First-principles data

HfSe2, sheet
functional: DFT (PBEsol)
ionization energy: 5.45 eV

SnPtS4 in P2/m, 2D form, 1 ML
functional: PBE+D3(BJ)
ionization energy: 6.09 eV

Pt5Rh3 in I4/mmm
functional: r2SCAN meta-GGA
remark: doubtful: the average over energy may be far from the value at the Fermi level itself, and can even change the other way
average DOS within approximately ±0.4 eV of the Fermi level: 1.539 states/eV per atom

HfTeSe in P3m1
functional: DFT-LDA
remark: doubtful: it includes the strain energy of another functional's geometry
formation energy referenced to the P-3m1 phases of HfSe2 and HfTe2: 5.346 meV atom⁻¹

Sn2Si3C4Ge in P1
functional: DFT (PBE)
calculated density: 5.115 g cm⁻³
average nearest-neighbor distance: 2.023 Å
lattice parameter a: 4.891 Å
cell length b: 5.871 Å
c lattice constant: 5.960 Å
avg. distance from Si to its 3 NNs: 1.951 Å

columbite TiO2, (001) surface plane, film 12.2 angstroms in thickness
functional: DFT-LDA
surface energy per unit area: 1.55 J m-2
experiment: TiO2 (rutile, P42/mnm): mean surface energy = 2.2 J/m² (anhydrous surface)

Mg2Cd3Te5 in Cm, neutral Te vacancy (site 3 of 5), 30-atom cell, from the pure elements
functional: r2SCAN meta-GGA
defect formation energy: 4.16 eV

rock-salt LaSe in Fm-3m, (001) surface, 15.3 Å film
functional: DFT (PBE)
surface energy per unit area: 0.45 J m-2